Computed values

I6 K1 Na2 Tl3 [C2/m] by r2SCAN+rVV10 → Na–I nearest-neighbor distance 3.20 Å, K–I nearest-neighbor distance 3.40 Å, Tl–I nearest-neighbor distance 3.40 Å
Mo5 Nb3 [Imm2] by r²SCAN → plasma frequency 6.94 eV, root mean square (RMS) electron velocity on the Fermi surface 7.94 ×10⁵ m/s, interconnect figure of merit ρλ 8.54 ×10⁻¹⁶ Ω m², smallest intraband plasma frequency 5.98 eV, plasma frequency along the direction where it is highest 7.39 eV, product of resistivity and electron mean free path along the most favourable axis 7.46 ×10⁻¹⁶ Ω m²
TeSe5 [C2] by r2SCAN+rVV10 → electron density-of-states effective mass 0.31 m_e, Nc at 300 K 4.4e+18 cm⁻³, energy separation to the next conduction band 1.58 eV, mh 0.37 m_e, density of states effective mass of holes 2.4 m_e, hole effective density of states (Nv) at 300 K 9.5e+19 cm⁻³
Cs1 Np1 S2 [P63/mmc] by r2SCAN+rVV10 shifted to the HSE06 gap → zero-frequency electronic refractive index 2.46, high-frequency dielectric constant ε∞ 6.07, 589 nm refractive index 2.20, birefringence Δn at long wavelengths 0.551, birefringence value (Δn) at λ = 589 nm 0.202, direct absorption edge (α = 1 μm⁻¹) 1.30 eV